DFT results

compound; space group; case; theory; lowest ω_opt(Γ) (< 0 if imaginary) [cm^-1]
KSeO2F; P21/m; +1.6% uniaxial strain along [100]; r2SCAN; 47.72